Within PBE, Ca2F6Sr (space group P-3m1) (-2.4% biaxial strain in the (0001) plane) is found to have a computed minimum vertical band gap of 7.180 eV.
Within PBE0@PBE, LiNaNbO6Ta (space group R3) (+1% biaxial strain in the (10-10) plane) is found to have a computed minimum vertical band gap of 5.754 eV.
Within vdW-DF-cx, ScSbSe2Te (space group R3m) is found to have a computed minimum vertical band gap of 0.685 eV.
Within HSE06@PBE, rock-salt PbTe (at 1.5 GPa) is found to have a computed minimum vertical band gap of 0.911 eV. When PbTe (rocksalt, Fm-3m) at ambient pressure is measured, the smallest direct gap is 0.32 eV (300 K).
Cl6CsPtRb (space group F-43m) (at 8 GPa) was studied in GW (G0W0@PBE), where its computed minimum vertical band gap equals 3.217 eV.
Within PBE+D3(BJ), Rb2CaH2Cl2 (space group P4/mmm) is found to have a computed minimum vertical band gap of 3.689 eV.
Mg3O5Zn2 (space group R-3m) was studied in PBE0+D4, where its computed minimum vertical band gap equals 4.980 eV.
A-type La2O3 (+1.5% uniaxial strain along [1-100], other dimensions held) was studied in HSE06@PBE, where its computed minimum vertical band gap equals 5.793 eV. When La2O3 (C-form, Ia-3) is measured, the optical gap is 5.6 eV (film, onset of strong absorption, UV absorption edge).